First-principles data

Compound  Space group  System  Theory  Remark  Result
Mn3Fe4  R3, No. 146  Fe-site Ru (site 2 of 2), site fraction 1/20  r2SCAN meta-GGA  doubtful  near-Fermi-level density of states (DOS, window half-width ≈ 0.4 eV) 0.781 states/eV per atom; electron spin polarization in an energy window around EF -36.56 %; cell spin magnetic moment 82.3 μ_B; maximum atom-resolved spin moment 3.735 μ_B
V9Cu  Cmmm, No. 65  -  HSE06 hybrid DFT  doubtful: it includes the strain energy of another functional's geometry  formation energy per atom 0.00 eV atom⁻¹
Nb2Pt  P4/nmm, No. 129  -  vdW-DF3-opt2  -  volume per atom 17.0 Å³ per atom
Y3Pd2Zn  P-3m1, No. 164  -  DFT-LDA  -  near-Fermi-level density of states (DOS, window half-width ≈ 0.4 eV) 0.694 states/eV per atom